First-principles data

We ran r2SCAN+U shifted to the HSE06 gap on orthorhombic LuYCr2O8 (#22) and found that its theoretical onset above band gap is 0.40 eV, its onset of direct absorption at 10 per μm is 2.32 eV, its direct absorption at 589 nm is 0.00 per μm and its efficiency of an ideal solar cell 0.5 μm thick by direct absorption is 9.4 %.